Calculated properties

Within DFT-r2SCAN, Bi₂PdLi₂Na₃ (P-4m2, tetragonal) is found to have a magnetic moment per atom of 0.00 μB per atom. Within HSEsol, Al₂TeS₂ (R3m, rhombohedral) is found to have a formation energy of -0.89 eV per atom. AuBiGd₂O₆ (P-1, triclinic) was studied in DFT-r2SCAN, where its calculated Eg equals 0.94 eV. Within r²SCAN+U, Mn₂SrO₄ (Ama2, orthorhombic) is found to have a formation energy of -2.37 eV per atom. Within r²SCAN+U, TiCr₂La₂BaO₉ (Cmmm, orthorhombic) is found to have a largest atomic magnetic moment of 2.34 μ_B, a Js of 0.00 T and an energy by which FM order is favored over the best competing order of -76 meV per magnetic atom. FeRbBrCl₂ (Ibam, orthorhombic) was studied in DFT-r2SCAN, where its ΔE vs. competing phases equals 18 meV per atom. IrBi₃S₃ (R3, rhombohedral) was studied in vdW-DF3-opt2, where its volume equals 24.5 Å³/atom. Within DFT-r2SCAN, U₁₁C₄S₄ (C2/m, monoclinic) is found to have a magnetic moment per atom of 0.00 μB per atom. Li₄H₇N₃ (C2, monoclinic) was studied in DFT-HSE06, where its magnetic moment per atom equals 0.00 μB per atom. Cs3SbO3 (P63) was studied in r²SCAN+rVV10, where its magnetic moment per atom equals 0.00 μB per atom. Within DFT-r2SCAN, CdNaCsO₂ (C2/m, monoclinic) is found to have a volume of 20.2 Å³/atom. PtUAs (P6₃/mmc, hexagonal) was studied in DFT-r2SCAN, where its largest atomic magnetic moment equals 2.53 μ_B, its Js equals 0.00 T, its Fermi-level spin polarization magnitude equals 0.0 % and its energy by which FM order is favored over the best competing order equals -7.2 meV per magnetic atom.